With DFT (r2SCAN), we obtain for anatase-phase TiO₂ (space group I41/amd) with 3.12% of the Ti atoms replaced by Sb (9.1×10²⁰ cm⁻³) (periodic array of neutral dopants, at the undoped r2SCAN lattice, no spin-orbit coupling) (remark: the same calculation in HSE06 missed its lab check) a calculated change in the band gap (undoped host with as many electrons in jellium) of 0.042 eV, an optical effective mass (undoped host with as many electrons in jellium) of 0.880 m_e and a unscreened plasma energy (undoped host with as many electrons in jellium) of 1.20 eV.